Calculated properties

Crystal	System	Functional	Remark	TS energy relative to separated reactants [eV]	Activation energy from the adsorbed state [eV]	Shift of the transition-state energy by the inhibitor, inhibited less uninhibited surface, each at its best site [eV]
bare Ru(0001)	reaction CoCp2 → C10H9Co* + H* (by C-H scission; CoCp2 = bis(cyclopentadienyl)cobalt) at a full inhibitor layer of (dimethylamino)trimethylsilane (bound by SiMe3(NMe2) → SiC5H14N* + ½ H2; 1.9 per nm²), less one molecule per cell,, 1.57 nm² cell	r²SCAN+rVV10	not checked against measurements; an unconfirmed saddle	-1.27	0.38	0.35